crystal  symmetry  system  functional  remark  result
hexagonal VSe  P6_3/mmc  -2.4% (0001) biaxial strain  r²SCAN  not the ground state  DOS within ~0.2 eV of E_F 0.077 states/eV per atom; spin polarization P close to the Fermi level 52.80 %; maximum spin magnetic moment on a single atom 2.702 μ_B; strain energy per atom 10.80 meV/atom; mean in-plane stress σ_∥ (positive = tensile) -3.815 GPa
MnBeZn2O4  I-42m  -  PET-OMat-S (machine-learned potential)  without LO-TO splitting  highest phonon wavenumber at q = 0 (without LO–TO splitting) 644 cm⁻¹
cubic Li3P  Pm-3n  -  PBEsol  without LO-TO splitting  highest phonon wavenumber at q = 0 (without LO–TO splitting) 592 cm⁻¹
tetragonal AuAlSe2  I-42d  -  r²SCAN+D3(BJ)  -  electron effective mass 0.10 m₀